HSE predicts that tetragonal GaPW$_2$ [P4mm, tetragonal] has a mean atomic volume of 14.6 Å3/atom.
vdW-DF-cx predicts that rhombohedral B$_2$Ga$_2$InP$_5$ [R3m, rhombohedral] (remark: doubtful: it includes the strain energy of another functional's geometry) has a formation enthalpy of -0.06 eV atom⁻¹.
SCAN+rVV10 gives tetragonal HfRu$_2$Sn$_2$Zr [P-4m2, tetragonal] a D(E) averaged from about 0.2 eV below to about 0.2 eV above E$_F$ of 1.409 states/eV per atom.
MACE-MPA-0 (machine-learned potential) predicts that rhombohedral Mo$_3$NbTa [R3m, rhombohedral] has a mean atomic volume of 16.6 Å3/atom.